r2SCAN+rVV10 predicts that the reaction Hf(NMe2)4 → Hf(NMe2)3* + NMe2* (Hf(NMe2)4 = tetrakis(dimethylamido)hafnium) at a full inhibitor layer of 2,2,6,6-tetramethyl-3,5-heptanedione (enol) (bound by Hthd → C11H19O2* + ½ H2; 1.9 per nm²) on bare Ru(0001) (1.57 nm² cell) (remark: not checked against measurements; from a constrained structure, not a true saddle) has an apparent activation energy relative to the separated reactants of 4.19 eV, an activation barrier from the adsorbed state of 4.87 eV and an ETS(inhibited) − ETS(uninhibited), each at its best site of 7.38 eV.